DFT results

Q: What does DFT-r2SCAN give for Ca4LaS5 (I4/mmm)?
A: The volume is 23.7 Å3/atom.

Q: What does DFT-r2SCAN give for the sodium magnesium hafnium selenide Na₂MgHfSe₄ (P2/m)?
A: The volume is 22.9 Å3/atom.